crystal & functional & result \\
\hline
Mg point defect in the Al$_{12}$Ga$_{24}$N$_{36}$ host & HSE06 configuration-coordinate curves (equal parabolas), with PBE+U band edges corrected to HSE06 & capture barrier for holes 0.000300 eV \\
Zn point defect in the Al$_3$Ga$_{33}$N$_{36}$ host & VASP (PBE+U) & capture barrier for holes 0.0548 eV; PL energy 2.52 eV \\
C in GaN & HSE06 configuration-coordinate curves (equal parabolas), with PBE+U band edges corrected to HSE06 & capture barrier for holes 0.200 eV \\
Zn in Al5Ga31N36 & VASP (HSE06 on PBE+U geometries) & capture barrier for holes 0.103 eV; PL energy 2.64 eV \\
Ca–O pair in Al$_{16}$Ga$_{18}$In$_2$N$_{36}$ & HSE06 configuration-coordinate curves (equal parabolas), with PBE+U band edges corrected to HSE06 & capture barrier for holes 0.00920 eV \\
C point defect in the Al$_{13}$Ga$_{23}$N$_{36}$ host & HSE06 configuration-coordinate curves (equal parabolas), with PBE+U band edges corrected to HSE06 & capture barrier for holes 0.347 eV \\
Hg point defect in the Al$_6$Ga$_{26}$In$_4$N$_{36}$ host & VASP (PBE+U) & capture barrier for holes 0.271 eV; radiative capture coefficient C$_n$ 0.241 10⁻¹³ cm³/s \\